Crystal, Case, Theory, Remark, Result
2-atom Zn cluster on a free-standing MoS2 monolayer with 1/16 of the top-layer S atoms removed, "lowest-energy isomer identified, without surface reaction", r²SCAN+rVV10, this method missed its lab check; each separated part has a vacancy of its own; the flat form isn't level, "energy released per atom when isolated adatoms aggregate into the cluster (positive if exothermic) -0.01 eV; binding energy of one atom to the rest of the adsorbed cluster, relative to an isolated adatom (positive if bound) -0.02 eV"
Mg_6 on clean MgO(100), "lowest-energy isomer identified, without surface reaction", PBEsol, "the same calculation in r2SCAN+rVV10 missed its lab check; a larger cell may hold a lower, longer shape", "energy released per atom when isolated adatoms aggregate into the cluster (positive if exothermic) 0.35 eV; binding energy of one atom to the rest of the adsorbed cluster, relative to an isolated adatom (positive if bound) 0.59 eV; per-atom energy with the bulk metal as zero 0.90 eV; per-atom atomisation energy of the adsorbed cluster into gas-phase atoms, leaving the clean slab 0.82 eV; binding energy relative to separate adsorbed clusters of 4 and 2 atoms (positive if bound) 0.87 eV; binding energy relative to separate adsorbed clusters of 3 and 3 atoms (positive if bound) 1.10 eV"
Al_4 on clean InP(110), "lowest-energy isomer identified, without surface reaction", HSE06+D3(BJ)//r²SCAN+rVV10, the same calculation in r2SCAN+rVV10 missed its lab check; may include a change of the surface itself; the intact adatom is only metastable; rests on an intact structure that is metastable against reacting with the surface; the flat form isn't level, energy released per atom when isolated adatoms aggregate into the cluster (positive if exothermic) 0.53 eV
Sb_6 on clean GaAs(110), "lowest-energy isomer identified, without surface reaction", rev-vdW-DF2, the same calculation in r2SCAN+rVV10 missed its lab check, "energy released per atom when isolated adatoms aggregate into the cluster (positive if exothermic) 0.85 eV; binding energy of one atom to the rest of the adsorbed cluster, relative to an isolated adatom (positive if bound) 1.34 eV; per-atom atomisation energy of the adsorbed cluster into gas-phase atoms, leaving the clean slab 2.95 eV; binding energy relative to separate adsorbed clusters of 4 and 2 atoms (positive if bound) 1.05 eV; binding energy relative to separate adsorbed clusters of 3 and 3 atoms (positive if bound) 2.00 eV"
supported Sn_4 cluster on 1L HfS2 (1T polytype), "lowest-energy isomer identified, without surface reaction", PBEsol, the same calculation in r2SCAN+rVV10 missed its lab check, "energy released per atom when isolated adatoms aggregate into the cluster (positive if exothermic) 0.23 eV; binding energy of one atom to the rest of the adsorbed cluster, relative to an isolated adatom (positive if bound) 0.85 eV; binding energy relative to separate adsorbed clusters of 2 and 2 atoms (positive if bound) 1.38 eV"
"a 5-atom W cluster on Si(111), with one CH3 on each top Si atom", "lowest form found, unreacted with the surface", rev-vdW-DF2, the same calculation in r2SCAN+rVV10 missed its lab check; the intact adatom is only metastable; rests on an intact structure that is metastable against reacting with the surface, "energy released per atom when isolated adatoms aggregate into the cluster (positive if exothermic) 4.56 eV; binding energy of one atom to the rest of the adsorbed cluster, relative to an isolated adatom (positive if bound) 6.65 eV"
Zn6/Co(0001), "lowest-energy isomer identified, without surface reaction", r²SCAN+rVV10, "this method missed its lab check; a larger cell may hold a lower, longer shape", "energy released per atom when isolated adatoms aggregate into the cluster (positive if exothermic) 0.15 eV; per-atom energy with the bulk metal as zero -0.23 eV; per-atom atomisation energy of the adsorbed cluster into gas-phase atoms, leaving the clean slab 1.91 eV; binding energy relative to separate adsorbed clusters of 4 and 2 atoms (positive if bound) 0.66 eV; binding energy relative to separate adsorbed clusters of 3 and 3 atoms (positive if bound) 0.67 eV"
W_4 on clean NiAl(110), "lowest-energy isomer identified, without surface reaction", r²SCAN+rVV10, this method missed its lab check, "energy released per atom when isolated adatoms aggregate into the cluster (positive if exothermic) 1.77 eV; binding energy of one atom to the rest of the adsorbed cluster, relative to an isolated adatom (positive if bound) 2.71 eV; per-atom energy with the bulk metal as zero 2.37 eV; per-atom atomisation energy of the adsorbed cluster into gas-phase atoms, leaving the clean slab 5.98 eV; binding energy relative to separate adsorbed clusters of 2 and 2 atoms (positive if bound) 3.88 eV"
Sn_2 on clean ZrN(100), "lowest-energy isomer identified, without surface reaction", r²SCAN+rVV10, this method missed its lab check, "energy released per atom when isolated adatoms aggregate into the cluster (positive if exothermic) -0.16 eV; binding energy of one atom to the rest of the adsorbed cluster, relative to an isolated adatom (positive if bound) -0.32 eV; per-atom atomisation energy of the adsorbed cluster into gas-phase atoms, leaving the clean slab 3.73 eV"
supported Nb_6 cluster on 1L PtSe2 (1T polytype), "lowest-energy isomer identified, without surface reaction", HSE06+D3(BJ)//r²SCAN+rVV10, "the same calculation in r2SCAN+rVV10 missed its lab check; an atom lies within the surface; includes the cost of undoing the adatoms' reaction with the surface; a much lower form may have been missed; a larger cell may hold a lower, longer shape; includes a reaction with the surface; rests on an intact structure that is metastable against reacting with the surface; the program warned about an electronic state; the flat form isn't level", energy released per atom when isolated adatoms aggregate into the cluster (positive if exothermic) -1.38 eV
"6-atom Nb cluster on the hydroxylated m-HfO2 (-111) surface, with terminal and bridging OH coverages of 2.3 and 2.3 nm⁻²", "lowest-energy isomer identified, without surface reaction", HSE06+D3(BJ)//r²SCAN+rVV10, the same calculation in r2SCAN+rVV10 missed its lab check; rests on an intact structure that is metastable against reacting with the surface; the program warned about an electronic state, "energy released per atom when isolated adatoms aggregate into the cluster (positive if exothermic) 1.84 eV; per-atom atomisation energy of the adsorbed cluster into gas-phase atoms, leaving the clean slab 4.64 eV; binding energy relative to separate adsorbed clusters of 4 and 2 atoms (positive if bound) 2.78 eV"
4-atom Nb cluster supported on α-cristobalite SiO2(101) with a single-silanol density of 4.9 nm⁻², "lowest-energy isomer identified, without surface reaction", PBEsol, the same calculation in r2SCAN+rVV10 missed its lab check; may include a change of the surface itself; rests on an intact structure that is metastable against reacting with the surface; a lower structure may have been missed, "energy released per atom when isolated adatoms aggregate into the cluster (positive if exothermic) 3.42 eV; binding energy of one atom to the rest of the adsorbed cluster, relative to an isolated adatom (positive if bound) 4.38 eV; per-atom energy with the bulk metal as zero 3.24 eV; binding energy relative to separate adsorbed clusters of 2 and 2 atoms (positive if bound) 3.89 eV"